{"formula": "LaAg3Si2 (lanthanum silver silicide)", "sg": "P6/mmm, hexagonal", "xc": "PBEsol", "DOS within ~0.2 eV of EF [states/eV per atom]": 0.435}
{"formula": "CdC2Se2", "sg": "Pc", "xc": "PBEsol", "remark": "doubtful", "DOS within ~0.2 eV of EF [states/eV per atom]": 0.073}
{"formula": "Y2MnFeO6 (yttrium manganese iron oxide)", "sg": "Fm-3m, cubic", "xc": "r2SCAN", "DOS within ~0.2 eV of EF [states/eV per atom]": 0.232, "spin polarisation in the vicinity of the Fermi level [%]": -98.46, "largest atomic spin magnetic moment [μB]": 3.619}
{"formula": "gallium(II) sulfide", "sg": "P63/mmc, hexagonal", "case": "starting prototype: NiAs", "xc": "r2SCAN+D3(BJ)", "DOS within ~0.2 eV of EF [states/eV per atom]": 0.279, "mean Fermi velocity ⟨vF⟩ [10⁵ m/s]": 8.068}